| Compound | Space group | Functional | Result | experiment |
|---|---|---|---|---|
| TaON | C2/m | r2SCAN, quasi-harmonic to first order | r2SCAN-calculated average linear thermal expansivity at room temperature 1.9 ×10⁻⁶ K⁻¹; mean α_L (r²SCAN, 300–1000 K) 2.9 ×10⁻⁶ K⁻¹; r2SCAN Grüneisen parameter γ at room temperature 0.60; thermal pressure coefficient αK_T at room temperature calculated with r²SCAN 1.37 MPa/K | - |
| AlAs | Pbam, #55 | HSE06 | calculated direct gap E_g^dir 2.34 eV | AlAs (F-43m): smallest direct gap = 3.0 eV (approximate) |
| BCuO2 | I-4m2, #119 | r²SCAN | magnetic moment per atom 0.0 μB/atom | - |
| AgCuF5 | C2/c, #15 | HSE06 | calculated band gap E_g 2.1 eV | - |